We ran r2SCAN+rVV10 on a neutral copper-on-ruthenium antisite defect (site 2 of 2) in Ru2Ni3CuAl6 (space group P4mm) (vs. pure elements, 48 atoms/cell) (remark: doubtful) and found that its formation enthalpy is 0.48 eV.
When ordered Cd0.2Hg0.8Se0.6Te0.4 (space group Imm2) is calculated with vdW-DF3-opt2 (remark: doubtful: it includes the strain energy of another functional's geometry), the enthalpy of formation is -0.17 eV/atom.
When a neutral Cd vacancy in CdHg2S3 (space group I-4m2) (30-atom cell) is calculated with HSE06, the calculated largest energy gap near the Fermi level is 1.045 eV and the calculated E_LUMO − E_HOMO is 0.000 eV.
We ran SevenNet-0 (machine-learned potential) on CdB2 (space group P6/mmm) (remark: doubtful: it relaxed to a cell whose proportions differ from the given one's by over 8%) and found that its V/N is 11.1 A^3/atom.
We ran r2SCAN on the Mg3Ag3Zn2(100) surface (space group Immm) (6.7 Å thick) and found that its calculated E_gap is 0.00 eV.
When the (110) surface of BaAs3 (space group P21/c) (9.9 Å film) is calculated with r2SCAN+D3(BJ)-ATM, the E_surf is 0.53 J m⁻².
We ran BLYP on a neutral vacant scandium site in La2Sc2Ge2N (space group I4/mmm) (supercell of 35 atoms) and found that its average DOS within approximately ±0.4 eV of the Fermi level is 0.527 states/eV per atom.
When a cobalt-on-nickel substitution in PtNiCu2 (space group I4/mmm) (1 out of 8) is calculated with r2SCAN (remark: doubtful), the spin polarization near the Fermi level is -33.44 % and the net spin magnetization integrated over the cell is 5.656 Bohr magnetons.
We ran optB86b-vdW on the Cr2FeAl(110) surface (space group F-43m) (4.0 Å thick) (remark: doubtful) and found that its net magnetization is 0.49 μB/atom.
We ran r2SCAN on the HfPd4In3(100) surface (space group I4/mmm) (11.6 Å thick) and found that its average DOS within approximately ±0.2 eV of the Fermi level is 0.405 states/eV per atom.
We ran r2SCAN on K2NiO2 (space group I4/mmm) and found that its largest local spin magnetic moment μ_spin is 1.326 Bohr magnetons.
When a neutral vacant zinc site (13-fold site) in Au2CuZn4 (space group R-3m) (vs. pure elements, 28 atoms/cell) is calculated with r2SCAN+SOC, the formation enthalpy is 0.90 eV.
We ran SevenNet-l3i5 (machine-learned potential) on the neutral hydrogen interstitial in Y2Sc4Ge3O2 (space group I4/mmm) (vs. pure elements, 33 atoms/cell) and found that its formation enthalpy is -0.28 eV.
We ran r2SCAN on Pt2Cu3 (space group P4_2/m) and found that its enthalpy of formation is -0.12 eV/atom.
We ran LDA on the SC16 GaAs(001) surface (3.5 Å thick) and found that its E_vac − E_CBM is 4.10 eV. Experiment gives GaAs (F-43m) an electron affinity of 4.07 eV (300 K).
When NaAgGa2Se4 (space group I-4) is calculated with r2SCANh (remark: doubtful: the cell and its end members may not have kept one structure), the energy of mixing ΔE_mix (reference states: AgGaSe2 and NaGaSe2, both in space group I-42d) is 12.89 meV atom⁻¹.
We ran GAM on ZnIn2SnN4 (space group Pmm2) and found that its Voigt–Reuss–Hill shear modulus is 58.63 GPa, its isotropic Young's modulus in the Voigt–Reuss–Hill (VRH) scheme is 149.1 GPa, its maximum phonon frequency at Γ (simulation cell) is 593.7 1/cm, its Poisson's ratio (Voigt–Reuss–Hill average) is 0.271, its polycrystalline longitudinal sound velocity is 5.458 km s⁻¹ and its polycrystalline shear wave velocity is 3.059 km s⁻¹.
We ran HSEsol+SOC on Sc8Ni6InSn (space group P2/m) and found that its V/N is 16.8 A^3/atom.
When Lu3ScH4O4Se4 (space group Cm) is calculated with mBJ (remark: doubtful), the hole effective mass (harmonic mean over directions) is 0.853 m0.
When the (100) surface of BaIr2GaSn (space group P4/nmm) (8.9 Å film) is calculated with vdW-DF3-opt1, the electron work function is 3.65 eV.
We ran r2SCAN on a fluorine-on-oxygen substitution (2-fold site) in NiZnGeO4 (space group Cmcm) (1 out of 16) (remark: not the ground state) and found that its a is 5.678 angstrom, its lattice parameter b is 8.775 angstrom, its unit-cell parameter c is 6.176 angstrom, its average distance from the dopant atom to the nearest neighboring atom is 1.871 angstrom and its volumetric strain based on volume per atom is 2.290 %.
When Ca3PClBr2 (space group P4/mmm) is calculated with r2SCAN, the V/N is 28.1 A^3/atom.
We ran r2SCAN on ZrPdAg (space group P6_3/mmc) and found that its average DOS within approximately ±0.4 eV of the Fermi level is 0.674 states/eV per atom.
When PtSnS (space group Pca21) is calculated with PBEsol (remark: doubtful), the hole effective mass (harmonic mean over directions) is 0.451 m0.